With HSE, we obtain for the (P(Si) + V(C)) complex in zinc blende silicon carbide (3C polytype, charge +2, spin 1/2, about C3v symmetry, nucleus: Si with 4 C at 1.88 to 1.89 Å, 4.43 Å from the atom with the most spin, mean of 3 alike) a N↑ − N↓ in the atom's Voronoi cell of 0.002 electrons, a local s-channel spin population (PAW-sphere projection) of 0.001 electrons and a l = 1 component of the spin population in the atom's PAW sphere of 0.001 electrons.
Calculations on the (Pt(Si) + Sn(Si)) complex in silicon-I (charge +1, spin 1/2, about Cs symmetry, nucleus: Si with 1 Pt at 2.34 Å and 3 Si at 2.34 to 2.39 Å, 4.04 Å from the atom with the most spin, mean of 2 alike) with r2SCAN on HSE06 geometries yield a N↑ − N↓ in the atom's Voronoi cell of 0.066 electrons.
With DD-PBE0 on HSE06 geometries, we obtain for the (Al(La) + Ge(La)) complex in hexagonal lanthanum oxide (charge 0, spin 1/2, about C1 symmetry, nucleus: La with 7 O at 2.38 to 2.80 Å, 5.42 Å from the atom with the most spin) (remark: this charge is never the stable one) a N↑ − N↓ in the atom's Voronoi cell of 0.003 electrons.
With HSE, we obtain for the (Lu(Hf) + S(O)) complex in m-hafnium oxide (charge 0, spin 1/2, on the O site with 3 Hf at a mean 2.08 Å, about C1 symmetry, nucleus: Hf with 6 O at 2.05 to 2.23 Å and 1 S at 2.44 Å, 2.44 Å from the atom with the most spin) (remark: this charge is never the stable one) a N↑ − N↓ in the atom's Voronoi cell of 0.010 electrons, a l = 1 component of the spin population in the atom's PAW sphere of 0.001 electrons and a N_d↑ − N_d↓ in the atom's PAW sphere of 0.006 electrons.
Calculations on substitutional vanadium in diamond-cubic germanium (Fd-3m) (at the measured lattice, charge -1, spin 1, about Td symmetry, nucleus: Ge with 3 Ge at 2.44 Å and 1 V at 2.47 Å, 2.47 Å from the atom with the most spin, mean of 4 alike) with DD-PBE0 on HSE06 geometries yield a N↑ − N↓ in the atom's Voronoi cell of -0.019 electrons.
Calculations on the (N(O) + P(Si)) complex in zircon-type hafnium silicate (charge -1, spin 1/2, about C1 symmetry, nucleus: P with 3 O at 1.55 to 1.58 Å and 1 N at 1.56 Å, part of the defect, 3.65 Å from the atom with the most spin) with r2SCAN on HSE06 geometries (remark: this charge is never the stable one) yield a N↑ − N↓ in the atom's Voronoi cell of 0.014 electrons.
Calculations on substitutional vanadium on the Ti site in anatase titanium dioxide (I41/amd) (charge -1, spin 1, about C2v symmetry, nucleus: V with 6 O at 1.93 to 2.07 Å, part of the defect and with the most spin) with DD-PBE0 on HSE06 geometries yield a N↑ − N↓ in the atom's Voronoi cell of 1.749 electrons.
With DD-PBE0 on HSE06 geometries, we obtain for the (Zn(Al) + V(N)) complex in wurtzite aluminum nitride (P63mc) (charge +1, spin 1/2, about Cs symmetry, nucleus: Al with 4 N at 1.87 to 1.92 Å, 2.99 Å from the atom with the most spin, mean of 2 alike) a N↑ − N↓ in the atom's Voronoi cell of 0.004 electrons.
With r2SCAN on HSE06 geometries, we obtain for the (F(O) + Sc(Zr)) complex in baddeleyite (zirconia) (charge +1, spin 1/2, on the O site with 3 Zr at a mean 2.09 Å, about C1 symmetry, nucleus: Sc with 6 O at 2.08 to 2.22 Å and 1 F at 2.19 Å, part of the defect, 2.16 Å from the atom with the most spin) a N↑ − N↓ in the atom's Voronoi cell of -0.008 electrons.
With r2SCAN on HSE06 geometries, we obtain for the (Ga(Al) + Si(Al)) complex in θ-alumina (charge 0, spin 1/2, on the Al site with 4 O at a mean 1.77 Å and the Al site with 4 O at a mean 1.77 Å, about C1 symmetry, nucleus: Si with 4 O at 1.66 to 1.72 Å, part of the defect and with the most spin) (remark: this charge is never the stable one) a N↑ − N↓ in the atom's Voronoi cell of 0.252 electrons.
With r2SCAN on HSE06 geometries, we obtain for the (Al(Si) + N(O)) complex in sinoite (disilicon dinitride oxide) (charge 0, spin 1, about C1 symmetry, nucleus: N with 2 Si at 1.69 Å and 1 Al at 1.79 Å, 2.89 Å from the atom with the most spin, mean of 2 alike) a N↑ − N↓ in the atom's Voronoi cell of 0.068 electrons.
Calculations on the (Y(Hf) + H(i)) complex in ordered Hf0.5Zr0.5O2 (Pc) (polar orthorhombic phase, Hf and Zr in alternate (001) planes, charge -1, spin 1/2, about C1 symmetry, nucleus: Y with 7 O at 2.16 to 2.38 Å and 1 H at 2.41 Å, part of the defect, 3.39 Å from the atom with the most spin) with r2SCAN on HSE06 geometries (remark: this charge is never the stable one) yield a N↑ − N↓ in the atom's Voronoi cell of 0.020 electrons.